Simulation summary

LaBS₃ (space group Pna2₁)
functional: PBE
density: 3.81 g/cm³
ΔE vs. competing phases: -26 meV atom⁻¹
cohesive energy: 5.28 eV atom⁻¹